Simulation summary

With r2SCAN+rVV10, we obtain for Zr2Se3S3 (space group Pm) an exfoliation energy (E_exf) of 18.8 meV/Å^2, an exfoliation energy of 47 meV per atom, an exfoliation energy from a more stable stacking of 19.2 meV/Å^2, a ΔV_vac across the monolayer of 0.13 eV and a layer thickness between outermost atomic planes of 6.24 Å. With r2SCAN, we obtain for half-Heusler AuMnSn(100) surface (terminated by half a plane of Au over MnSn) a direction-averaged surface stress (tensile positive) of 0.4 N/m. With r2SCAN with HSE06 band edges, we obtain for AlInO4Zn (space group Cmcm) a p-type doping limit above the VBM of 1.13 eV and an n-type doping limit below the CBM of -0.22 eV. With r2SCAN, we obtain for ordered inverse spinel Mg2O4Ti(100) surface (terminated by half a plane of O over 2 Mg, from the bulk band edges) an ionization potential (IP) of 5.95 eV. With HSE06, we obtain for a Mg substitutional on Ga (Mg_Ga) in beta-Ga2O3 (space group C2/m) (Wyckoff 4i, at 0.34 0 0.19 in direct coordinates) (remark: further charges may be stable) a photoluminescence linewidth at 300 K for recombination of a conduction-band electron with the defect in charge state 0 of 0.69 eV. Calculations on interstitial O (O_i) in As2Ba3O8 (space group R-3m) with DD-RSH-CAM yield a (+1/+2) level relative to the valence band maximum of 1.97 eV, a (+1/+2) level's depth below the conduction band minimum of 6.34 eV, a (0/+1) level relative to the valence band maximum of 2.79 eV, a (0/+1) level's depth below the conduction band minimum of 5.52 eV, a (-1/0) level relative to the valence band maximum of 4.50 eV and a (-1/0) level's depth below the conduction band minimum of 3.81 eV. With r2SCAN, we obtain for the (20-1) surface of Er3CoSi3 (space group C2/m) (ending in Er over Er2Si) a work function φ of 2.65 eV. With r2SCAN, we obtain for the S-Mg pair (S_O–Mg_Hf) in monoclinic HfO2 (space group P21/c) (remark: Mg_Hf–S_O(+6) may not be converged; Mg_Hf–S_O(+4) may not be converged) a (+4/+6) level relative to the valence band maximum of -0.13 eV. With r2SCAN, we obtain for Fe2S3Tl(10-1) surface (space group P21/m) (terminated by Tl over S, from the bulk band edges) a CBM depth below vacuum of 4.23 eV. Calculations on Be on Al's site next to Li on Al's site in wurtzite AlN (space group P63mc) with r2SCAN yield a pair binding energy for Be_Al^{0} + Li_Al^{+1} → (Be_Al–Li_Al)^{+1} (> 0 is attractive) of 0.20 eV, a pair binding energy for Be_Al^{0} + Li_Al^{0} → (Be_Al–Li_Al)^{0} (> 0 is attractive) of 0.34 eV, a pair binding energy for Be_Al^{-1} + Li_Al^{0} → (Be_Al–Li_Al)^{-1} (> 0 is attractive) of 0.34 eV, a pair binding energy for Be_Al^{-1} + Li_Al^{-1} → (Be_Al–Li_Al)^{-2} (> 0 is attractive) of -0.18 eV and a pair binding energy for Be_Al^{-1} + Li_Al^{-2} → (Be_Al–Li_Al)^{-3} (> 0 is attractive) of -1.11 eV. With r2SCAN, we obtain for C3Hf2Zr(10-12) surface (space group P-3m1) (terminated by C3Hf2Zr over C3Hf2Zr) a direction-averaged surface stress (tensile positive) of 3.1 N/m. Calculations on Pr on Cu's site in Cu6Zn3As4S12 (space group R3) (site 9b at 0.05 0.17 0.68, in the growth that favours it most) with r2SCAN with HSE06 band edges (remark: further charges may be stable) yield a formation energy in the +2 charge state with the Fermi level at the valence band maximum of 1.96 eV, a formation energy in the +1 charge state with the Fermi level at the valence band maximum of 2.29 eV and a formation energy in the 0 charge state with the Fermi level at the valence band maximum of 2.58 eV.